First-principles data

We ran r²SCAN ΔSCF on r²SCAN+rVV10 geometries on an O atom (in C4H10O2Sb; bonded to C and Sb; one of 2 alike) of the adsorbed product of the step Si-H* + Sb(OEt)3 → Si-Sb(OEt)2* + EtOH on Si(100)-(2×1), with one H on each dimer atom (coverage 0.85 per nm²) (remark: not checked against measurements; the product may have lower forms) and found that its initial-state part of the O 1s shift (relative to O bonded to C and Sb in gaseous Sb(OEt)3) is 0.28 eV. We ran r²SCAN ΔSCF on r²SCAN+rVV10 geometries on an O atom (bonded to H and O; donating an H bond to O) of intact adsorbed H2O2 on clean anatase TiO2(101) (coverage 0.86 per nm²) (remark: not checked against measurements) and found that its initial-state part of the O 1s shift (relative to O bonded to H and O in gaseous H2O2) is 0.40 eV.